First-principles data

Ba2Sb2O5 [Pnma] | diffusion Monte Carlo on cohesion (with LDA's fixed nodes, against r2SCAN) | cohesive energy correction ΔE_coh from diffusion quantum Monte Carlo -0.08 eV per atom
ZrRu2O5 [C2/m] | r2SCAN | volume 11.5 Å³ per atom
InTaF3 [P21/c] | r2SCAN | density 6.45 g cm⁻³ | energy above the convex hull of competing phases 86 meV/atom | atomization energy per atom 5.02 eV per atom | density of states at the Fermi energy 0.11 per eV per atom
ZrMoO5 [C2/c] | r2SCAN | net spin moment 0.00 μB per atom
Co2GeAs [P-6m2] | r2SCAN (remark: the magnetic order is undecided) | net spin moment 0.00 μB per atom
BiIr2O7 [P4122] | r2SCAN+rVV10 (remark: the magnetic order is undecided) | net spin moment 0.05 μB per atom
YSbO4 [P2/c] | r2SCAN | ΔHf -2.60 eV per atom
BaIr2O5 [Imma] | r2SCAN | volume 13.5 Å³ per atom